Calculations on ordered Sc0.75Ga0.25N (#221) with PBE0 (remark: doubtful: it includes the strain energy of another functional's geometry) yield an energy of mixing from ScN and GaN in the Fm-3m structure of 64.64 meV/atom.
With r²SCAN+rVV10, we obtain for ordered Sc0.5Ga0.5N (#123) (remark: doubtful: it includes the strain energy of another functional's geometry) an energy of mixing from ScN and GaN in the Fm-3m structure of 100.2 meV/atom.